DFT-HSE06 run on Zr on W's site beside an adatom of H in free-standing monolayer 2H-WS2 (remark: the same atoms are lower as another defect; such sites, shapes and spins missed their lab check) finished: separation between the Zr atom and its closest neighbour, S, for q = +1 = 2.48 Å, Bader charge on Zr (q = +1) = 1.90 e, separation between the H atom and its closest neighbour, S, for q = +1 = 1.35 Å, h_H above the outer atomic plane (q = +1) = 1.26 Å, Bader charge on H (q = +1) = 0.10 e, total magnetic moment (spin only) in charge state 0 = 1 μB
DD-RSH-CAM run on zinc-blende cadmium sulphide [#216], Zr_Cd finished: r_min(Zr–S), charge state q = +2 = 2.42 Å, off-center distance of the Zr dopant, charge state +2 = 0.04 Å, r_min(Zr–S), charge state q = +1 = 2.50 Å, off-center distance of the Zr dopant, charge state +1 = 0.04 Å